With transition-state theory on rev-vdW-DF2//r2SCAN+rVV10, we obtain for trimethylindium adsorbed on a full inhibitor layer of aniline (bound by aniline + OH* → C6H6N* + H2O; 4.2 per nm²), less one molecule per cell, on amorphous HfO₂ with 6.7×10¹⁴ OH/cm² (1.19 nm² supercell, gas pressure 10 Pa) (remark: not checked against measurements; one patch of a glass that a learned potential made; with estimated vibrations) a log10 of the fractional coverage of physisorbed or chemisorbed intact molecules in equilibrium with the gas at 250 °C, not counting reactions of -7.1.